When C₂H₆(a) → C₂H₅(a) + H(a) on the Si-terminated (110) face of Mo₅Si₃ is calculated with harmonic transition-state theory on rev-vdW-DF2 (remark: this method missed its lab check on barriers; the barrier may be too low, as DFT didn't follow the whole path), the log10(kf/s⁻¹) at 200 °C is 1.3, the log10(kf/s⁻¹) at 300 °C is 2.9, the log10(kf/s⁻¹) at 400 °C is 4.1, the lg(k_rev/s⁻¹) at 300 °C, site-normalised, unit coverages is 2.0 and the log10 γ at 300 °C, γ = reaction probability per gas-surface collision is -8.8.